DFT results

merenskyite (palladium ditelluride) / HSE03 / near-Fermi-level density of states (DOS, window half-width ≈ 0.4 eV) 0.378 states/eV per atom
tetragonal Ta2Ge [I4/mcm], (101) surface plane, 4.0-Å-thick slab / DFT-r2SCAN / E_surf 2.06 J m-2
CaMg2Cu2 [C2/m], (010) surface, 8.1 Å film / DFT-r2SCAN / workfunction 3.48 eV
MnFeAl4 [P4/mmm] / DFT-r2SCAN / near-Fermi-level density of states (DOS, window half-width ≈ 0.2 eV) 0.291 states/eV per atom / degree of spin polarisation around EF -32.52 % / maximum spin magnetic moment on a single atom 2.590 Bohr magnetons
tetragonal TiIrRhIn [I-4m2], tin substitutional on indium (Sn_In), 1/8 substitution / r²SCAN+SOC / substitution energy E_sub -0.03 eV
Mg5ZnIn2 [C2/m], Cd substituting for In, 1 in 8 / r²SCAN+SOC / near-Fermi-level density of states (DOS, window half-width ≈ 0.4 eV) 0.358 states/eV per atom
trigonal Co3Pd2 [P3m1], silver substitutional on palladium (Ag_Pd) (site 2 of 4), doped with 25% silver / PBEsol+SOC / near-Fermi-level density of states (DOS, window half-width ≈ 0.4 eV) 1.012 states/eV per atom / total magnetization of the cell 11.28 Bohr magnetons / maximum spin magnetic moment on a single atom 1.935 Bohr magnetons / magnitude of the largest atomic orbital magnetic moment 0.105 Bohr magnetons
tetragonal YRuPdSi2 [I-4m2], lead substitutional on silicon (Pb_Si), 1/10 substitution / DFT-PBEsol / substitution energy E_sub 2.71 eV
tetragonal Hf5TiRh4 [P4/mmm], (101) surface plane, 9.6-Å-thick slab / PET-OMat-S (machine-learned potential) / E_surf 1.98 J m-2
AlB6N4P3 [R3m] / PET-OMat-S (machine-learned potential) / Voigt–Reuss–Hill shear modulus 122.3 GPa / modulus of elasticity (Hill average) 305.5 GPa / C11 345.2 GPa / C12 141.1 GPa / C13 79.91 GPa / C33 546.1 GPa
cubic Sc2Co6B [Fm-3m], neutral scandium vacancy (V_Sc), 36-atom cell, chemical potentials of the pure elements / DFT-r2SCAN (remark: doubtful: the cells may be in different spin or electronic states, so their differences needn't come from the stated change) / defect formation energy 1.02 eV
NbSn2 [I4/mmm], (001) surface, 4.6 Å film / DFT-PBEsol / E_surf 1.16 J m-2
trigonal Mg4SiGeO8 [P3m1] / PBEsol0 / bulk modulus B 126 GPa
rhombohedral SnGe9Si6 [R3m], neutral germanium vacancy (V_Ge) (site 7 of 9), 48-atom cell, chemical potentials of the pure elements / DFT-HSE06 (remark: doubtful: it includes the strain energy of another functional's geometry) / defect formation energy 3.17 eV
Cr [Pm-3n], Nb substituting for Cr (14-fold site), 1 in 32 / r²SCAN+SOC / near-Fermi-level density of states (DOS, window half-width ≈ 0.4 eV) 0.711 states/eV per atom
tetragonal La2Zn2In [P4/mbm], (100) surface plane, 14.4-Å-thick slab / DFT-PBEsol / near-Fermi-level density of states (DOS, window half-width ≈ 0.2 eV) 0.843 states/eV per atom
monoclinic SrSbO2Cl [P21/m], (110) surface plane, 10.5-Å-thick slab / WC / theoretical band gap 3.21 eV
AlB2-type yttrium disilicide, silver substitutional on yttrium (Ag_Y), 1/8 substitution / rMS-RPBEl / substitution energy E_sub 3.41 eV
orthorhombic Zr5Si2As [Fmmm], neutral silicon self-interstitial (Si_i), 32-atom cell, chemical potentials of the pure elements / DFT-HSE06 (remark: doubtful: it includes the strain energy of another functional's geometry) / defect formation energy 1.99 eV
rhombohedral Y4SeS2 [R-3m], (10-11) surface plane, 10.0-Å-thick slab / DFT-PBEsol / E_surf 1.20 J m-2
tetragonal Ga2GeSe [I-42d], (110) surface plane, 10.1-Å-thick slab / optB86b-vdW / theoretical band gap 0.75 eV
orthorhombic Zn2CdS3 [Cmc21], (110) surface plane, 11.7-Å-thick slab / DFT-PBEsol / E_surf 0.45 J m-2
trigonal InB3N4 [P3m1], neutral boron self-interstitial (B_i), calculated in a cell of 32 atoms / DFT-HSE06 / theoretical largest gap near EF 1.073 eV / theoretical HOMO-LUMO gap 0.000 eV
NiAs-type ScTe [P63/mmc], (11-20) surface, 6.1 Å film / DFT-PBEsol / theoretical band gap 0.00 eV